crystal  symmetry  system  method  remark  result
AsS₂Sc₃  C2/m  -  BEEF-vdW  -  density of states N(E) averaged over approximately EF ± 0.4 eV 0.485 states/eV per atom
NW  P6₃mc  -  SG4  -  density of states N(E) averaged over approximately EF ± 0.4 eV 0.397 states/eV per atom
C₆PbSi₅  C222  -  GFN1-xTB (tight binding)  -  vt (polycrystal) 4.979 km s⁻¹; Debye characteristic temperature from elastic data 717.4 K
Hg₄Se₂Te₃Zn  I-4m2  -  PET-MAD-S 1.6 (machine-learned potential)  -  mean atomic volume 32 Å^3/atom
HfN₂VZr  R3m  -  PET-OMAD-S (machine-learned potential)  -  mean atomic volume 12 Å^3/atom
Ir₃Nb₂  Immm  -  r²SCAN  without LO-TO splitting  highest phonon wavenumber at q = 0 (without LO–TO splitting) 236 1/cm
In₃SbSe₂  I4/mmm  +0.8% strain applied along the [110] axis  GGA-PBEsol  -  ⟨ε⊥⟩ -0.173 %
Au₂SbSn  Pm  -  GGA-PBEsol  -  mean atomic volume 22 Å^3/atom